compound	space group	case	method	energy relative to the P3m1 order with 30% unlike pairs [meV/atom]
W4S3Se5	P3m1	P3m1 ordered phase, 10% dissimilar pairs	GFN1-xTB (tight binding)	-1.300